{"formula": "Al₃Y₉N₂", "sg": "P3̄m1", "xc": "r²SCAN", "remark": "metallic, and in good metals electrons carry most of the heat", "bulk modulus divided by modulus of rigidity": 1.46, "longitudinal wave speed cL [km/s]": 5.45, "transverse acoustic velocity [km/s]": 3.26, "mean sound speed [km/s]": 3.61, "θD [K]": 375, "minimum lattice thermal conductivity [W m-1 K-1]": 0.81}